Computed values

[PET-OMAD-S (machine-learned potential)] hcp tantalum metal (P6_3/mmc): total energy with respect to the body-centered cubic phase = 269.1 meV atom⁻¹